First-principles data

At the DFT-HSE06 level, Y2ZrCo2 in Immm (remark: doubtful: it includes the strain energy of another functional's geometry) shows a formation energy per atom of 0.07 eV atom⁻¹.
According to PET-MAD-S 1.6 (machine-learned potential), Ca2Cu3Ga in P63/mmc, no. 194 has a formation energy per atom of -0.22 eV atom⁻¹.